SrFe2SiP (I4mm) by MACE-MPA-0 (machine-learned potential) → lowest zone-center optical phonon frequency (negative if imaginary) 141.5 cm^-1